- ordered SrPdMnSi₁.₅Ge₀.₅ in C2: GGA-PBEsol enthalpy of mixing ΔH_mix from the I4̄m2 end members SrPdMnGe₂ and SrPdMnSi₂ 0.313 meV per atom, Hill-averaged Poisson ratio 0.252, polycrystalline longitudinal elastic wave velocity v_l 4.960 km/s, v_t (polycrystal) 2.857 km/s, Debye temperature from elastic wave velocities 360.4 K